Simulation summary

## gaseous Ni(CO), name: carbonylnickel
CCSD(T)//ωB97X-D3(BJ) results
remark: a large triples correction
adiabatic ionization energy: 7.80 eV

## gaseous Co(CO)(NO), name: carbonyl(nitrosyl)cobalt
CCSD(T)//ωB97X-D3(BJ) results
remark: not checked against measurements
adiabatic ionization energy: 7.46 eV
vertical electron affinity: 1.07 eV
adiabatic electron affinity: 1.54 eV

## gaseous PFCl2, name: dichlorofluorophosphine
PBE0-D3(BJ)//ωB97X-D3(BJ) results
remark: not checked against measurements
adiabatic ionization energy: 9.99 eV
adiabatic electron affinity: 1.19 eV
anion vertical detachment energy: 3.63 eV

## gaseous Os(OH)2, name: dihydroxoosmium
CCSD(T)//ωB97X-D3(BJ) results
remark: not checked against measurements; a ground state's spin is unsure
adiabatic ionization energy: 8.06 eV